We ran ωB97X-D3(BJ) on gaseous MoCpMe2⁺ (triplet, cation of: (cyclopentadienyl)dimethylmolybdenum) (remark: a ground state's spin is unsure) and found that its Hirshfeld spin population on each methyl ligand is 0.04.